Calculations on the (11-20) surface of Ba2SrZn2Ga2 in R-3m (11.2 Å film) with r2SCAN yield an electronic density of states near the Fermi level (within about 0.2 eV) of 0.778 states/eV per atom.

With HISS, we obtain for Ra2LuMoO6 in Fm-3m, No. 225 an electronic density of states near the Fermi level (within about 0.2 eV) of 0.360 states/eV per atom.

Calculations on the (11-20) surface plane of Ni2AgIn2 in P-3m1, No. 164 (slab thickness = 8.6 Å) with r2SCAN (remark: doubtful) yield an electronic density of states near the Fermi level (within about 0.2 eV) of 0.590 states/eV per atom.

With optPBE-vdW, we obtain for the (10-10) surface of SrCu3Si2 in P63/mmc (10.4 Å film) an electronic density of states near the Fermi level (within about 0.2 eV) of 0.354 states/eV per atom.